Simulation summary

When a surface Ru atom (bonded to 9 Ru, and to W of the adsorbate; level with the adsorbate-free surface's top heavy atom) beside the adsorbed product of the step WF6 → WF5* + F* on clean Ru(0001) surface (coverage 0.99 per nm²) is calculated with RPBE ΔSCF on r2SCAN+rVV10 geometries (remark: its lab check passed, but had no case like this; the product may have lower forms), the E$_B$(Ru 3d5/2) (E$_F$ = 0, calibrated to one experimental line) is 279.81 eV and the Ru 3d5/2 CLS relative to the substrate component is -0.18 eV.